DFT results

| formula | theory | remark | result |
|---|---|---|---|
| Si (001) with an Er3Si5 overlayer, with Sc segregated at the interface | r²SCAN with HSE06 band edges | this method failed its lab check; 4f levels left out | n-SBH 0.17 eV; p-SBH 0.95 eV |
| crystalline Ti3VN4 on amorphous HfO2 | r²SCAN with HSE06 band edges | a learned potential made the glass; doubtful | p-SBH 4.199 eV |
| ZnSe (110) with a NbN overlayer | r²SCAN with HSE06 band edges | this method failed a lab check: a barrier's change between two contacts on one III–V crystal; this method failed a lab check: a barrier's change between two nitrides or other such compounds on Si or Ge | n-SBH 1.18 eV; p-SBH 1.11 eV |
| Pd2Ge (10-11) grown on HgCdTe2 (001) [zincblende (100)] | r²SCAN+rVV10 | this method failed a lab check: work of separation | work per unit area to separate the interface into two free surfaces 1.21 J m⁻² |
| CoSi2 (110) on top of Li3N (10-10) | r²SCAN+rVV10 with HSE06 band edges | this method failed a lab check: a barrier's change between two metals on one substrate | n-SBH 1.49 eV; p-SBH 0.51 eV |
| La2O2Se (01-11)/Cu2CdGeS4 (010) interface | r²SCAN+rVV10 with HSE06 band edges | - | valence-band edge of the film above that of the substrate 0.24 eV; conduction-band edge of the film above that of the substrate 1.80 eV |
| Pd2B (110) on top of Te (10-10) | r²SCAN+rVV10 with HSE06 band edges | this method failed a lab check: a barrier's change between two metals on one substrate | n-SBH 0.29 eV; p-SBH 0.12 eV |
| BaSrTi2O6 (100) [perovskite (110)] grown on Cu2GeSe3 (010) | r²SCAN+rVV10 | - | work per unit area to separate the interface into two free surfaces 0.85 J m⁻²; shortest interatomic distance across the interface 1.81 Å; interfacial dipole energy -1.22 eV |
| ZnSe/ZnSe0.75Te0.25 on GaAs(001) | HSE06+SOC | - | conduction-band edge of the second layer above that of the first layer 0.071 eV; valence-band edge of the first layer above that of the second layer -0.457 eV; calculated band gap of the first layer 2.318 eV; calculated band gap of the second layer 1.932 eV |
| Tm2O2S (0001) grown on GaP (111)B | r²SCAN+rVV10 | - | work per unit area to separate the interface into two free surfaces 1.16 J m⁻²; shortest interatomic distance across the interface 1.81 Å; interfacial dipole energy -0.19 eV |
| Ta2Si (211) on top of InSb (110) | r²SCAN+rVV10 with HSE06 band edges | this method failed a lab check: a barrier's change between two metals on one substrate | n-SBH -0.27 eV; p-SBH 0.36 eV |
| cubic C (100) grown on VN (100) | r²SCAN+rVV10 | carriers leaked into the film; this method missed its lab check | out-of-plane static εr of the film 5.82 |